DFT results

With WC, we obtain for Ti₂CSn MAX phase (strained +6.75% in shear between [0001] and [11̄00]) a DOS within ~0.2 eV of E_F of 0.474 states/eV per atom, an E(ε) − E(0) of 20.93 meV/atom and a shear stress of 6.454 GPa.

With MACE-MPA-0 (machine-learned potential), we obtain for V₂Ta₃Hf₂C₇ in R3m (+2.4% (0001) biaxial strain) an atomic volume of 11 Å³ per atom.

Calculations on MgCaGe in F4̄3m with PBE+D3 yield a formation energy of -0.5 eV/atom.

Calculations on Ge2VSbTe5 in P3m1 with rev-vdW-DF2 yield an atomic volume of 28 Å³ per atom.